Computed values

r2SCAN+rVV10 run on PtS2 (0001) (P-3m1)/Ag2GeS3 (100) (Cmc21) junction finished: ideal work of separation (W_sep) = 0.29 J/m², shortest interatomic distance across the interface = 3.20 angstrom, interfacial dipole = -0.08 eV
DFT-r2SCAN run on crystalline MoTiN2 on amorphous ZrO2 (remark: a learned potential made the glass; this method failed its lab check) finished: gate electrode EWF = 3.836 eV
DFT-r2SCAN run on Ta5Si3 on 4H-SiC(0001) finished: interfacial energy = 2.68 J/m²
r2SCAN+rVV10 run on Ta2N (0001) (P-31m)/Nb2Se (100) (C2/m) junction finished: ideal work of separation (W_sep) = 3.20 J/m², shortest interatomic distance across the interface = 2.50 angstrom, work function of Ta2N minus that of Nb2Se = 0.94 eV
r2SCAN+rVV10 run on Fd-3m ZnGa2O4(110) on Fm-3m LiH(100) finished: ideal work of separation (W_sep) = 1.29 J/m², shortest interatomic distance across the interface = 1.63 angstrom, interfacial dipole = 1.79 eV
DFT-r2SCAN run on V3Si/Si (001) stack, with Y segregated at the interface finished: interfacial energy = 0.75 J/m²
r2SCAN+rVV10 with HSE06 band edges run on P-62m NaO(10-10) on F-43m LiZnN(110) finished: VBO (NaO − LiZnN) = -1.82 eV, CBO (NaO − LiZnN) = 0.26 eV
r2SCAN+rVV10 run on KAlF4 (001) (P4/mbm)/Ca2Ge (001) (Pnma) junction finished: ideal work of separation (W_sep) = 0.32 J/m², shortest interatomic distance across the interface = 2.36 angstrom, interfacial dipole = -2.87 eV
DFT-r2SCAN run on ZrCr2 on F-terminated diamond(001) finished: interfacial energy = -1.59 J/m²
r2SCAN+rVV10 run on Fddd TiSi2(001) on Fm-3m HfO2(111) finished: shortest interatomic distance across the interface = 1.70 angstrom, interfacial dipole = -0.27 eV
r2SCAN+rVV10 run on MoP2 (111) (Cmc21)/Mg2Si (111) (Fm-3m) junction finished: shortest interatomic distance across the interface = 2.45 angstrom, interfacial dipole = 1.86 eV
r2SCAN with HSE06 band edges run on Ta2Si/Si (001) stack, with C segregated at the interface (remark: this method failed its lab check) finished: electron barrier height = 0.29 eV, hole barrier height = 0.83 eV
r2SCAN+rVV10 run on BaCu2S2 (100) (Pnma)/Mg2NF (100) (I41/amd) junction finished: ideal work of separation (W_sep) = 1.51 J/m², shortest interatomic distance across the interface = 1.95 angstrom, interfacial dipole = 1.37 eV
r2SCAN+rVV10 run on BaMg2As2 (10-11) (P-3m1)/C (111) (Fd-3m) junction finished: shortest interatomic distance across the interface = 2.09 angstrom
r2SCAN with HSE06 band edges run on LaRh2 on H-terminated diamond(111) (remark: this method failed its lab check) finished: electron barrier height = 3.59 eV, hole barrier height = 1.71 eV
DFT-r2SCAN run on ScSn2/SiGe (001) stack finished: interfacial energy = 0.45 J/m²
r2SCAN+rVV10 with HSE06 band edges run on Ru (10-10) (P63/mmc)/IrAs3 (100) (Im-3) (remark: this method failed a lab check: a barrier's change between two metals on one substrate) finished: electron barrier height = 1.03 eV, hole barrier height = -0.31 eV
r2SCAN+rVV10 run on I4/mmm NbPd3(001) on Pm-3m PrHg(100) finished: ideal work of separation (W_sep) = 3.50 J/m², shortest interatomic distance across the interface = 2.97 angstrom, work function of NbPd3 minus that of PrHg = 1.14 eV
r2SCAN+rVV10 run on R-3 MgTiO3(10-14) on Pca21 ZrO2(110) finished: ideal work of separation (W_sep) = 1.99 J/m², shortest interatomic distance across the interface = 1.86 angstrom, interfacial dipole = 0.77 eV
r2SCAN+rVV10 run on ZrSi (111) (Cmcm)/HfS2 (0001) (P-3m1) junction (remark: this method failed a lab check: work of separation) finished: ideal work of separation (W_sep) = 0.75 J/m²
r2SCAN with HSE06 band edges run on NiAs2 on GaN(10-10) (remark: this method failed its lab check) finished: electron barrier height = 1.19 eV, hole barrier height = 1.96 eV
r2SCAN+rVV10 with HSE06 band edges run on I41/a BaAu2O4(112) on I41/amd ScVO4(101) finished: VBO (BaAu2O4 − ScVO4) = 0.99 eV, CBO (BaAu2O4 − ScVO4) = -0.14 eV
r2SCAN+rVV10 with HSE06 band edges run on YSi2 (10-10) (P6/mmm)/CaHI (001) (P4/nmm) (remark: this method failed a lab check: a barrier's change between two metals on one substrate) finished: electron barrier height = 1.47 eV, hole barrier height = 2.44 eV
r2SCAN with HSE06 band edges run on YCu5 on CdZnTe2(001) (remark: this method failed its lab check) finished: electron barrier height = 0.28 eV, hole barrier height = 1.20 eV
r2SCAN+rVV10 with HSE06 band edges run on MoSe2/In2Se3-oct vdW heterojunction finished: CBO (MoSe2 − In2Se3-oct) = 1.406 eV
DFT-r2SCAN run on PdSi/Si (110) stack, with F segregated at the interface finished: interfacial energy = -0.07 J/m²
r2SCAN with HSE06 band edges run on Nb3Ge/diamond (001) stack (remark: this method failed its lab check) finished: electron barrier height = 3.62 eV, hole barrier height = 1.68 eV
HSE06 + SOC run on junction between Al0.8125Ga0.1875As0.625P0.375 and Ge, coherently strained to (110)-oriented Ge finished: VBO (Al0.8125Ga0.1875As0.625P0.375 − Ge) = -1.256 eV, theoretical band gap of Al0.8125Ga0.1875As0.625P0.375 = 1.989 eV, theoretical band gap of Ge = 0.716 eV
r2SCAN+rVV10 with HSE06 band edges run on CdS (11-20) (P63mc)/HoN (100) (Fm-3m) heterointerface (remark: 4f levels left out) finished: VBO (CdS − HoN) = -1.01 eV, CBO (CdS − HoN) = 0.36 eV
DFT-HSE06 run on Sb_Si at the B-type CoSi2/Si(111) interface, impurity sheet density 1.95×10¹⁴ cm⁻² (remark: a lone dopant may differ; an idealized interface; the same calculation in r2SCAN failed its lab check) finished: change in n-type Schottky barrier height (doped − undoped) = -0.39 eV
r2SCAN+rVV10 run on NbGa3 (001) (I4/mmm)/MgGeAs2 (001) (I-42d) junction finished: shortest interatomic distance across the interface = 2.49 angstrom, interfacial dipole = -0.45 eV
HSE06 with r2SCAN's spin-orbit shift run on Mo0.75W0.25Te2/WSe2 vdW heterojunction finished: theoretical band gap of WSe2 = 1.720 eV, theoretical band gap of Mo0.75W0.25Te2 = 1.328 eV